titanium disilicide (No. 70), free-standing 1 nm diameter [001] nanowire, axes chosen so that a < b < c, 48-atom Ti16Si32 repeat unit by r2SCAN (remark: not checked against measurements; partly reconstructed from the ideal cut; magnetic here, unlike the bulk, perhaps spuriously) -> formation energy per atom relative to the parent bulk crystal at 0 K 0.665 eV atom⁻¹, excess energy per unit nominal surface area at 0 K 1.91 J m⁻²
zirconium nitride (No. 225), free-standing 0.61 nm diameter [110] nanowire, Zr4N4 per period, 8 atoms in total by PBEsol on rescaled r2SCAN geometries (remark: not checked against measurements) -> formation energy per atom relative to the parent bulk crystal at 0 K 1.268 eV atom⁻¹, excess energy per unit nominal surface area at 0 K 2.63 J m⁻²
scandium trialuminide (No. 221), free-standing 0.43 nm thick (110) film, atomic layers: 3, termination: Al on both faces by r2SCAN (remark: not checked against measurements; magnetic here, unlike the bulk, perhaps spuriously) -> formation energy per atom relative to the bulk compound at 0 K (chemical potential of excess atoms taken from aluminum metal) 0.667 eV atom⁻¹, E_excess/A_nominal at 0 K (surplus atoms vs. metallic Al) 1.36 J m⁻²
rhodium aluminide (No. 221), free-standing 0.58 nm diameter [100] nanowire, Al3Rh3 per period, 6 atoms in total by PBEsol on rescaled r2SCAN geometries (remark: not checked against measurements) -> formation energy per atom relative to the parent bulk crystal at 0 K 1.475 eV atom⁻¹, excess energy per unit nominal surface area at 0 K 2.61 J m⁻²
copper (No. 225), free-standing 0.18 nm thick (100) film, 1 monolayer by RPBE on rescaled r2SCAN geometries (remark: not checked against measurements) -> formation energy per atom relative to the parent bulk crystal at 0 K 1.021 eV atom⁻¹, excess energy per unit nominal surface area at 0 K 1.21 J m⁻²
cobalt monosilicide (No. 198), free-standing 0.98 nm diameter [111] nanowire, Co27Si27 per period, 54 atoms in total by RPBE on rescaled r2SCAN geometries (remark: not checked against measurements; partly reconstructed from the ideal cut) -> formation energy per atom relative to the parent bulk crystal at 0 K 0.599 eV atom⁻¹, excess energy per unit nominal surface area at 0 K 2.16 J m⁻²
PtAl (No. 198), free-standing 1.22 nm thick (100) film, 10 atomic layers, both surfaces Al/Pt-terminated and cleaved 0.92 Å above the next Al/Pt layer by r2SCAN (remark: not checked against measurements) -> formation energy per atom relative to the parent bulk crystal at 0 K 0.230 eV atom⁻¹, excess energy per unit nominal surface area at 0 K 1.55 J m⁻²
Al3Ti (I4/mmm), free-standing 0.79 nm diameter [100] nanowire, D022 structure, 12 atoms per repeat, as Al9Ti3 by PBEsol on rescaled r2SCAN geometries (remark: not checked against measurements) -> formation energy per atom relative to the parent bulk crystal at 0 K 1.091 eV atom⁻¹, excess energy per unit nominal surface area at 0 K 2.21 J m⁻²
molybdenum phosphide (No. 187), free-standing 1.75 nm thick (0001) film, atomic layers: 11, termination: Mo on both faces by r2SCAN (remark: not checked against measurements) -> formation energy per atom relative to the bulk compound at 0 K (chemical potential of excess atoms taken from molybdenum metal) 0.341 eV atom⁻¹, E_excess/A_nominal at 0 K (surplus atoms vs. metallic Mo) 3.31 J m⁻²
silver (No. 225), free-standing 0.77 nm diameter [111] nanowire, periodic cell containing 19 atoms by RPBE on rescaled r2SCAN geometries (remark: not checked against measurements) -> formation energy per atom relative to the parent bulk crystal at 0 K 0.418 eV atom⁻¹, excess energy per unit nominal surface area at 0 K 0.71 J m⁻²
CoAl (Pm-3m), free-standing 0.8 nm thick (110) film, 4 atomic layers by RPBE on rescaled PBEsol geometries (remark: not checked against measurements) -> formation energy per atom relative to the parent bulk crystal at 0 K 0.364 eV atom⁻¹, excess energy per unit nominal surface area at 0 K 2.00 J m⁻²
molybdenum disilicide (No. 139), free-standing 0.95 nm diameter [110] nanowire, Mo8Si16 per period, 24 atoms in total by PBEsol on rescaled r2SCAN geometries (remark: not checked against measurements; partly reconstructed from the ideal cut) -> formation energy per atom relative to the parent bulk crystal at 0 K 0.919 eV atom⁻¹, excess energy per unit nominal surface area at 0 K 2.63 J m⁻²
cobalt (No. 225), free-standing 0.73 nm diameter [100] nanowire, periodic cell containing 14 atoms by r2SCAN on rescaled PBEsol geometries (remark: not checked against measurements) -> formation energy per atom relative to the parent bulk crystal at 0 K 1.031 eV atom⁻¹, excess energy per unit nominal surface area at 0 K 2.83 J m⁻²
NiSi (Pnma), free-standing 1.79 nm thick (100) film, 28 atomic layers, both faces Si-terminated and cut 0.87 Å above the next Ni layer by r2SCAN (remark: not checked against measurements) -> formation energy per atom relative to the parent bulk crystal at 0 K 0.195 eV atom⁻¹, excess energy per unit nominal surface area at 0 K 2.35 J m⁻²
VSi2 (P6222), free-standing 0.42 nm thick (0001) film, 2 atomic layers by RPBE on rescaled r2SCAN geometries (remark: not checked against measurements) -> formation energy per atom relative to the parent bulk crystal at 0 K 0.710 eV atom⁻¹, excess energy per unit nominal surface area at 0 K 1.87 J m⁻²
tantalum arsenide (No. 109), free-standing 0.6 nm diameter [110] nanowire, Ta4As4 per period, 8 atoms in total by PBEsol on rescaled r2SCAN geometries (remark: not checked against measurements; partly reconstructed from the ideal cut) -> formation energy per atom relative to the parent bulk crystal at 0 K 0.824 eV atom⁻¹, excess energy per unit nominal surface area at 0 K 1.16 J m⁻²
platinum (No. 225), free-standing 1.26 nm diameter [110] nanowire, periodic cell containing 23 atoms by PBEsol (remark: not checked against measurements) -> formation energy per atom relative to the parent bulk crystal at 0 K 0.621 eV atom⁻¹, excess energy per unit nominal surface area at 0 K 2.09 J m⁻²
gold (No. 225), free-standing 1.19 nm thick (111) film, 5 ML thick by r2SCAN (remark: not checked against measurements) -> formation energy per atom relative to the parent bulk crystal at 0 K 0.160 eV atom⁻¹, excess energy per unit nominal surface area at 0 K 0.87 J m⁻²
ruthenium (No. 194), free-standing 1.21 nm diameter [2-1-10] nanowire, periodic cell containing 23 atoms by PBEsol on rescaled r2SCAN geometries (remark: not checked against measurements) -> formation energy per atom relative to the parent bulk crystal at 0 K 0.960 eV atom⁻¹, excess energy per unit nominal surface area at 0 K 3.48 J m⁻²
ruthenium monosilicide (No. 221), free-standing 1.02 nm thick (100) film, atomic layers: 7, termination: Si on both faces by r2SCAN (remark: not checked against measurements; magnetic here, unlike the bulk, perhaps spuriously) -> energy per atom relative to the bulk crystal at 0 K (excess atoms referenced to diamond-structure Si) 0.350 eV atom⁻¹, excess energy normalized by nominal surface area (T = 0 K, extra atoms referred to diamond-phase Si) 2.31 J m⁻²
osmium (No. 194), free-standing 0.46 nm diameter [0001] nanowire, periodic cell containing 5 atoms by RPBE on rescaled r2SCAN geometries (remark: not checked against measurements; the relaxation wasn't fully converged) -> formation energy per atom relative to the parent bulk crystal at 0 K 2.662 eV atom⁻¹, excess energy per unit nominal surface area at 0 K 3.40 J m⁻²
tantalum (No. 229), free-standing 0.49 nm diameter [111] nanowire, periodic cell containing 3 atoms by PBEsol on rescaled r2SCAN geometries (remark: not checked against measurements) -> formation energy per atom relative to the parent bulk crystal at 0 K 2.761 eV atom⁻¹, excess energy per unit nominal surface area at 0 K 3.05 J m⁻²
cobalt disilicide (No. 225), free-standing 1.01 nm diameter [110] nanowire, Co8Si16 per period, 24 atoms in total by r2SCAN (remark: not checked against measurements; magnetic here, unlike the bulk, perhaps spuriously) -> formation energy per atom relative to the parent bulk crystal at 0 K 0.622 eV atom⁻¹, excess energy per unit nominal surface area at 0 K 2.01 J m⁻²
NiSi2 (Fm-3m), free-standing 1.02 nm diameter [110] nanowire, 24 atoms per repeat, as Ni8Si16 by RPBE on rescaled r2SCAN geometries (remark: not checked against measurements) -> formation energy per atom relative to the parent bulk crystal at 0 K 0.384 eV atom⁻¹, excess energy per unit nominal surface area at 0 K 1.17 J m⁻²